rhombohedral Ni$_{3}$Pb$_{2}$S$_{2}$ [R$\bar{3}$m, #166], +1% isotropic strain within the (0001) plane
functional: AM05+U
calculated energy gap: 0.00 eV

trigonal ordered Ge$_{0.875}$Sn$_{0.125}$ [P3m1, #156], +1.5% isotropic strain within the (0001) plane
functional: SevenNet-l3i5 (machine-learned potential)
softest optical mode frequency at q = 0 (negative if unstable): 40.07 cm-1